{"formula": "SnSi2GeO8", "sg": "C2", "case": "+2.4% uniaxial strain along [010]", "xc": "PET-OMat-S (machine-learned potential)", "frequency of the lowest Γ-point optical mode (negative values denote imaginary frequencies) [cm⁻¹]": 72.11}
{"formula": "Al2CS", "sg": "R3m, rhombohedral", "xc": "DFT (PBE)", "theoretical bandgap energy [eV]": 0.88}
{"formula": "In4PSb3", "sg": "Pmm2", "case": "+1.2% uniaxial strain along [001]", "xc": "DFT (PBEsol)", "average volume per atom [A^3/atom]": 32.3}
{"formula": "zincblende ZnTe", "case": "ε_biax = +2.4% in the (001) plane", "xc": "PET-OMat-S (machine-learned potential)", "frequency of the lowest Γ-point optical mode (negative values denote imaginary frequencies) [cm⁻¹]": 160.1}
{"formula": "Fe-Ag compound Fe3Ag", "sg": "Pm-3m, cubic", "xc": "DFT (PBEsol)", "B0 [GPa]": 179}
{"formula": "ordered Cd0.5Zn0.5S", "sg": "P3m1, trigonal", "xc": "vdW-DF-C09", "average volume per atom [A^3/atom]": 22.3}
{"formula": "ZrSiO4", "sg": "P-6m2", "xc": "DFT (PBEsol)", "formation energy per atom [eV per atom]": -3.06, "measured": "ZrSiO4 (tetragonal, I41/amd): formation enthalpy = -486.4 kcal/mol (298 K)"}
{"formula": "stishovite-type BeF2", "xc": "DFT (PBE)", "theoretical bandgap energy [eV]": 8.70}
{"formula": "Co3Nb4O13", "sg": "R3m", "xc": "PBE+U", "highest spin magnetic moment among all atomic sites [Bohr magnetons]": 2.670}
{"formula": "tungsten oxide (WO3)", "sg": "P4/nmm, tetragonal", "case": "+2.25% [001] uniaxial strain", "xc": "PW91", "frequency of the lowest Γ-point optical mode (negative values denote imaginary frequencies) [cm⁻¹]": -152.7}
{"formula": "forsterite (Mg2SiO4)", "sg": "Pnma, orthorhombic", "case": "uniaxial [100] strain of +1.6%, laterally clamped", "xc": "r2SCAN meta-GGA", "⟨dNN⟩ [Å]": 1.760, "shortest Si–neighbor distance in the first coordination shell [Å]": 1.619, "longest Si–neighbour distance in the first coordination sphere [Å]": 1.662}
{"formula": "strontium gallium tantalum nitride (Sr2GaTaN4)", "sg": "P4mm, tetragonal", "xc": "MACE-MPA-0+D3(BJ) (machine-learned potential)", "average volume per atom [A^3/atom]": 15.0}